First-principles data

rev-vdW-DF2 predicts that monoclinic ordered GeS0.25Se0.5Te0.25 (Pm) has a hole mass (harmonic mean over directions) of 0.315 m_e.

DFT-PBE predicts that rhombohedral ZrNb5N6 (R32) has a volume of 11.1 Å³ per atom.

PET-OMAD-S (machine-learned potential) predicts that In2Ga2AlN5 (C2221) has a shear modulus (Hill average) of 74.53 GPa, a Young's modulus (Hill average) of 193.7 GPa, a highest zone-centre vibration of the computed cell of 699.1 cm⁻¹, an energy relative to the Imm2 order of -1.175 meV/atom, a Poisson's ratio (Hill average) of 0.299 and a Vickers hardness (empirical estimate) of 11.26 GPa.

DFT-r2SCAN gives V2AlC MAX phase (P63/mmc) (at 3 GPa) a density of states within about 0.2 eV of the Fermi level of 0.521 states/eV per atom.

SevenNet-l3i5 (machine-learned potential) gives rhombohedral BiAlO3 (R3m) a volume of 11.5 Å³ per atom.

DFT-PBE gives tetragonal TiVO4 (I-4m2) (uniaxial strain ∥ [001]: -1%) a net moment of 0.16 μB per atom.

DFT-r2SCAN gives hexagonal MgCo6Ga6 (P6/mmm) a density of states within about 0.4 eV of the Fermi level of 0.527 states/eV per atom, a spin polarisation near the Fermi level of -46.65 % and a largest spin moment on one atom of 1.641 μB.

PBE+D3(BJ) gives trigonal ordered InSe0.75S0.25 (P3m1) a bulk modulus of 27 GPa.

DFT (LDA) gives theta-Al2O3 (uniaxial strain ∥ [010]: +1.6%) a calculated smallest direct gap of 4.958 eV. Experimentally, unstrained Al2O3 (α, R-3c) has a band gap of 8.7 eV (single crystal).

SCAN gives trigonal Li2TaO2 (P-3m1) a density of states within about 0.2 eV of the Fermi level of 0.166 states/eV per atom.

MACE-MPA-0 (machine-learned potential) predicts that Bh-ordered CoPt has a lowest optical phonon at the zone centre (negative if imaginary) of 133.7 cm⁻¹.

DFT-PBE predicts that orthorhombic TiVSi4 (F222) (-2.4% (100) biaxial strain) has a lattice constant a of 4.733 Å, a lattice constant b of 7.931 Å, a lattice constant c of 8.258 Å, a density of 4.524 g/cm³, a mean distance to the nearest neighbour of 2.463 Å and a shortest distance from Ti to its first shell of neighbours of 2.474 Å.